| crystal | space group | case | theory | remark | result |
|---|---|---|---|---|---|
| monoclinic (P21/c) ZrO2 with Mg on 3.12% of the cation sites and Mo on 3.12% of the cation sites | - | stress-free, one quasi-random Zr30MgMoO64 cell | LDA | not checked against measurements | shortest edge length of the pseudo-cubic unit cell 5.075 Å; second-longest pseudocubic lattice parameter 5.168 Å; longest edge of the pseudocubic cell 5.230 Å |
| amorphous Ta2O5 | - | reaction Ta-O + H2O → Ta-OH + H-O of one molecule with one Ta-O bond, at one 1.85 Å bond picked for a low transition state, with the attacked Ta bonded to 5 O, and the leaving O to 2 Ta at an angle of 134° to the bond, with the molecule beside it, before it reacts | r2SCAN+rVV10 | a learned potential made the glass; other bonds change too | q_Bader(attacked Ta) 2.93 e; Bader effective charge of the departing O atom -1.17 e; Bader charge of the oxygen from the molecule -1.34 e; net Bader charge on the transferring H 0.67 e |
| 4H-silicon carbide | - | Zn-on-Si substitution, 4H polytype, charge 0, spin 1, on the hexagonal site of Si, about Cs symmetry | r2SCAN on HSE06 geometries | - | total net spin on carbon atoms 1.77 electrons; total net spin on silicon atoms 0.07 electrons; total net spin on zinc atoms 0.15 electrons |
| non-crystalline In–Ga–Zn oxide with [In]:[Ga]:[Zn] = 4:2:3 | - | O atom (neighbours Ga at 1.87 Å (which has 5 O), Zn at 1.97 Å (4 O), In at 2.11 Å (6 O); 3.07 Å from the defect) at an O vacancy (charge 0; the missing O was bonded to 1 In, 1 Ga and 1 Zn; nearest metals In at 1.4 Å, Zn at 1.9 Å, Zn at 2.7 Å, Ga at 3.1 Å and In at 3.4 Å) | r2SCAN ΔSCF | not checked against measurements; a learned potential made the glass | O 1s XPS binding energy shift vs. the mean over O atoms in the defect-free film -0.91 eV |
| Al at an Ti site in a-Ti47N33O20 | - | mean over sites | r2SCAN | not checked against measurements; a learned potential made the glass; sites were chosen for an easy hop of the host's atom | migration barrier into a neighboring Ti vacancy 0.39 eV |
| bare Ru(0001) versus amorphous Si3N4 with 4.3 F and 4.3 NH per nm² | - | initial uptake of tricarbonyl(trimethylenemethane)ruthenium with no inhibitor, precursor at 10 Pa | transition-state theory on rev-vdW-DF2//r2SCAN+rVV10 (no better than guessing on published processes) | this method missed its lab check on sticking probabilities; first steps on ideal surfaces, not a film's selectivity; one patch of a glass that a learned potential made; the limits are for a further step that takes 1 s or no time; the slab has a lower form; this approach missed its lab check on selectivity; uptake on Ru(0001) may be too high; uptake on fluorinated Si3N4 may be too low | lower limit of log10 of the uptake rate on Ru(0001) over that on fluorinated Si3N4 (250 °C) 13.3; lower limit of log10 of the uptake rate on Ru(0001) over that on fluorinated Si3N4 (350 °C) 11.9; upper limit of log10 of the uptake rate on Ru(0001) over that on fluorinated Si3N4 (250 °C) 16.2; upper limit of log10 of the uptake rate on Ru(0001) over that on fluorinated Si3N4 (350 °C) 15.1 |
| reaction Ru(C2H5)Cp(CO)2* → RuCp(CO)2* + C2H5* on Ru(0001) precovered with 5.0 O per nm² | - | 1.59 nm² cell | rev-vdW-DF2 | - | length of the breaking Ru-C bond in the transition state 2.52 Å; ν‡ (magnitude of the imaginary frequency, fixed slab) 248 cm-1; net charge on the adsorbate at the saddle point (Bader partitioning) -0.77 e; zero-point vibrational energy correction to the forward reaction barrier -0.11 eV |
| O at the Σ13 (431)[-111] symmetric tilt grain boundary in fcc Cu | - | one solute atom per 0.98 nm² | RPBE | only its sign in r2SCAN was checked against measurements | Δ(2γ_int) per solute atom in the Rice-Wang model, solute at its most stable site on either fracture surface (negative = embrittling) -0.96 eV |
| gas-phase reaction Ti(N(CH3)2)3Cp → Ti(N(CH3)2)3 + Cp | - | - | ωB97M-V//PBE0-D3(BJ) | not checked against measurements; unsure, as CCSD(T) disagrees | heat of reaction, ΔH, at 298 K 323.7 kJ mol⁻¹ |
| amorphous Al2O3 with 7.2 OH per nm² | - | O atom (bonded to S) of intact adsorbed MeSO3H, coverage 0.90 per nm² | r2SCAN ΔSCF on r2SCAN+rVV10 geometries | its lab check passed, but had no case like this; one small patch, and a learned potential made the glass; the surface is metastable, as it has a lower form; at best metastable, as a reacted form is lower | binding energy Eb of the oxygen 1s level with respect to the vacuum level of the surface without adsorbates (calibrated to one measured line) 537.71 eV; O 1s BE shift from the substrate signal 1.68 eV; initial-state O 1s chemical shift referenced to the substrate signal 0.95 eV; O 1s final-state shift vs. the substrate line 0.73 eV |
| otherwise clean Si(001)-(2×1) surface | - | band of the Si-H stretch of SiH bonded to three Si (one mode per cell) at the reacting site before the step Cl* + H* → HCl(g) (at the two atoms of one dimer (Si-Cl and Si-H)), 2.4 nm² cell | PBEsol | - | average length of the bonds undergoing the stretching vibration 1.504 Å |
| LiSn | P2/m, No. 10 | r2SCAN structure, axes b < a < c | PBEsol + Boltzmann transport with a constant mean free path | the same calculation in r2SCAN missed its lab check; so anisotropic that a polycrystal's value can lie far from the mean | 1/(e·abs(mean RH)) at 295 K 7.22 ×10²² cm⁻³; Hall mobility per nm of mean free path at 295 K 0.675 cm²/Vs |